When the intermediate species in Si–O bond rupture via F⁻ attack on Si(OH)F2-OSiH3 (a molecular model of SiO2) in aqueous medium (no further explicit waters, etchant at 1 mol/L, associative path; at this point: adduct) is calculated with B3LYP-D4/C-PCM, the Si-O distance (bond to the leaving group) is 1.664 Å.
We ran B3LYP-D4/C-PCM on the fourth transition state in the aqueous cleavage of the Si-O bond of SiF3-OSi(CH3)3 (a cluster model of a silylated oxide or low-k film) by HF with H3O⁺ (3 further explicit waters, etchant at 1 mol/L, its parts already together, associative path; at this point: Si-O breaks) and found that its Si-O distance (bond to the leaving group) is 3.024 Å and its magnitude of the imaginary frequency is 52 cm-1.
We ran B3LYP-D4/C-PCM on the first transition state in the aqueous cleavage of the Si-O bond of Si(OH)3-OSn(OH)3 (a cluster model of a silicate of Sn) by H3PO4 (3 further explicit waters, etchant at 1 mol/L, associative path; at this point: Si-O forms) and found that its Si-O distance (bond to the leaving group) is 1.617 Å, its magnitude of the imaginary frequency is 142 cm-1, its Si-O distance (forming bond) is 2.231 Å and its angle between the forming bond and the bond to the leaving group is 85 degrees.
We ran B3LYP-D4/C-PCM on the first intermediate in the aqueous cleavage of the Si-O bond of SiF3-OSi(OH)2F (a cluster model of SiO2) by water (3 further explicit waters, in pure water, associative path; at this point: adduct) and found that its Si-O distance (bond to the leaving group) is 1.630 Å.
We ran B3LYP-D4/C-PCM on the third transition state in the aqueous cleavage of the Si-O bond of Si(OH)3-OH by HF with H3PO4 (3 further explicit waters, etchant at 1 mol/L, its parts already together, associative path; at this point: Si-O breaks) and found that its Si-O distance (bond to the leaving group) is 2.281 Å and its magnitude of the imaginary frequency is 157 cm-1.
We ran B3LYP-D4/C-PCM on the second intermediate in the aqueous cleavage of the Si-O bond of Si(OSiH3)F2-OSiH3 (a cluster model of SiO2) by water (helped by acetic acid) (3 further explicit waters, etchant at 1 mol/L, associative path; at this point: adduct) and found that its Si-O distance (bond to the leaving group) is 1.672 Å.
We ran ωB97X-D3(BJ) on the product complex of the gas-phase reaction Si(OCH3)3(CH2CH2CH3) + Si(NH2)4 → Si(NH2)3(NHSi(OCH3)2(CH2CH2CH3)) + CH3OH (singlet; second reactant: a molecular model of an amino group; surface modeled: silicon nitride) and found that its Si-O distance (bond that the reaction breaks) is 5.56 Å, its Si-O Mayer bond order (bond that the reaction breaks) is 0.00, its H-N distance (bond that the reaction breaks) is 3.38 Å, its H-N Mayer bond order (bond that the reaction breaks) is 0.00, its Si-N distance (bond that the reaction forms) is 1.71 Å and its Si-N Mayer bond order (bond that the reaction forms) is 1.17.
We ran B3LYP-D4/C-PCM on the second intermediate in the aqueous cleavage of the Si-O bond of Si(OH)-O at a corner of the prism Si6O9, on the edge between its two triangles, whose other corners bear H (a cluster model of SiO2) by HF2⁻ (3 further explicit waters, etchant at 1 mol/L, associative path; at this point: adduct) and found that its Si-O distance (bond to the leaving group) is 1.861 Å.
When the fifth transition state in the aqueous cleavage of the Si-O bond of SiF3-OSi(OH)3 (a cluster model of SiO2) by F⁻ with NH4⁺ (3 further explicit waters, etchant at 1 mol/L, its parts already together, associative path; at this point: Si-O breaks) is calculated with B3LYP-D4/C-PCM, the Si-O distance (bond to the leaving group) is 2.654 Å and the magnitude of the imaginary frequency is 36 cm-1.
We ran B3LYP-D4/C-PCM on the first intermediate in the aqueous cleavage of the Si-O bond of Si(OSiH3)2(OH)-OSiH3 (a cluster model of SiO2) by water (3 further explicit waters, in pure water, associative path; at this point: adduct) and found that its Si-O distance (bond to the leaving group) is 1.658 Å.
When the second transition state in the aqueous cleavage of the Si-O bond of SiH2(OH)-OSiH3 (a cluster model of hydrogen silsesquioxane) by water (helped by H3PO4) (3 further explicit waters, etchant at 1 mol/L, associative path; at this point: Si-O breaks and 4 H transfers) is calculated with B3LYP-D4/C-PCM, the Si-O distance (bond to the leaving group) is 1.888 Å and the magnitude of the imaginary frequency is 583 cm-1.
We ran B3LYP-D4/C-PCM on the intermediate in the aqueous cleavage of the Si-O bond of Si(OSi(OH)3)2(OH)-OSi(OH)3 (a cluster model of SiO2) by F⁻ (3 further explicit waters, etchant at 1 mol/L, associative path; at this point: adduct) and found that its Si-O distance (bond to the leaving group) is 1.798 Å, its Si-F distance (new bond) is 1.749 Å and its angle between the new bond and the bond to the leaving group is 176 degrees.
We ran B3LYP-D4/C-PCM on the second transition state in the aqueous cleavage of the Si-O bond of Si(NHSiH3)(OSiH3)(OH)-OSiH3 (a cluster model of silicon oxynitride) by HF (3 further explicit waters, etchant at 1 mol/L, associative path; at this point: H transfer) and found that its Si-O distance (bond to the leaving group) is 1.662 Å and its magnitude of the imaginary frequency is 438 cm-1.
We ran B3LYP-D4/C-PCM on the third transition state of the Si-O cleavage reaction in the aqueous etching of SiO2 by HF (modeled with the Si(OH)3-OSiH3 cluster) (2 further explicit waters, etchant at 1 mol/L, associative path; at this point: Si-O breaks) and found that its Si-O distance (bond to the leaving group) is 2.145 Å and its magnitude of the imaginary frequency is 64 cm-1.
When the second intermediate in the aqueous cleavage of the Si-O bond of Si(OH)2F-OSiH3 (a cluster model of SiO2) by acid hydrolysis with H3O⁺ (3 further explicit waters, etchant at 1 mol/L, associative path; at this point: adduct) is calculated with B3LYP-D4/C-PCM, the Si-O distance (bond to the leaving group) is 1.898 Å.
We ran B3LYP-D4/C-PCM on aqueous Si(OPO(OH)2)(OSiH3)2-OSiH3 (unreacted, with the bond to be attacked shown as a dash) and found that its Si-O distance (bond to the leaving group) is 1.607 Å.